formula  space group  system  functional  result
Hf6AlAs2  P-62m  -  DFT (r2SCAN)  ρ 11.83 g/cm³; average nearest-neighbor distance ⟨dNN⟩ 2.766 Å; unit cell dimension a 7.251 Å; c-axis lattice parameter 3.847 Å; mean separation ⟨d⟩ between hafnium and its 11 closest neighbors 3.039 Å
orthorhombic Sr2Pd  Pnma, #62  (001) surface, 9.6 Å thin film  DFT (r2SCAN)  surface formation energy 0.4 J/m^2
monoclinic InGa4Al3As8  Pm, #6  -  DFT (r2SCAN)  unit cell dimension a 7.010 Å; lattice parameter b 4.047 Å; c-axis lattice parameter 13.44 Å
monoclinic InRhBr6  C2, #5  -  sX-LDA  computed bandgap 2.9 eV
orthorhombic CdSnSCl2  Cmcm, #63  Se replacing Cl (Se_{Cl}), 1 out of 12  r2SCAN+rVV10  energy of substitution 2.3 eV
orthorhombic HfSnGe2O8  Cmmm, #65  (010) surface, 9.9 Å thin film  DFT (LDA)  computed minimum direct band gap 1.518 eV
hexagonal BaTiBi3  P6_3/mmc, #194  Ca replacing Ba (Ca_{Ba}), 1 out of 6  DFT (r2SCAN)  energy of substitution 1.2 eV
monoclinic Y6N5F  C2/m, #12  -  SevenNet-0 (machine-learned potential)  isotropic shear modulus μ (Hill approximation) 78.79 GPa; Young's modulus (Voigt–Reuss–Hill average) 200.4 GPa; Poisson's ratio from the Hill-averaged bulk and shear moduli 0.271; longitudinal wave velocity of the polycrystalline aggregate 6.577 km/s; aggregate shear-wave velocity VS 3.684 km/s; θD^el 496.8 K